Calculated properties

| formula | space group | method | calculated band gap [eV] |
|---|---|---|---|
| HfZr3Sn2C2 | P3m1, no. 156 | HSE06 | 0.00 |